Ti6V6CrCu2 (space group Fmmm) by GGA-PBEsol → N(E) within ~0.4 eV of EF 1.311 states/eV per atom, maximum phonon frequency at Γ (simulation cell) 270.7 cm⁻¹, energy of mixing ΔE_mix (reference states: Ti2V2Cu and Ti2V2Cr, both in space group I4/mmm) -0.087 meV/atom